AFQMC gives Al2 B2 N1 P3 (C2) an atomization energy per atom of 4.799 eV atom⁻¹.